YGa2Bi (P4/mmm) was studied in DFT-r2SCAN, where its ρ × λ (worst axis) equals 16.1 ×10⁻¹⁶ Ω m².